Computed values

* LuAsO4 (I41/amd): PET-OMAD-S (machine-learned potential) elastic stiffness constant C44 46.03 GPa, ν_H 0.298, longitudinal sound speed in the polycrystalline material 5.369 km/s, shear sound speed (polycrystalline) 2.881 km/s, θ_D from elastic constants 406.8 K